Computed values

HSE gives an In atom (bonded to 5 O at 2.05 to 2.21 Å; 1.8 Å from the defect's centre; 1.4 Å into the amorphous InGaZnO4 from the interface) at a Ga vacancy with added H (charge -2; 1.1 Å into the amorphous InGaZnO4 from the interface) in a stack of simulation model 2 of a non-crystalline SiO2 layer over non-crystalline InGaZnO4 (remark: one small model of the interface; includes a wider rearrangement of the stack; atoms move off their sites) a ground-state IAO charge of In of 1.25 e.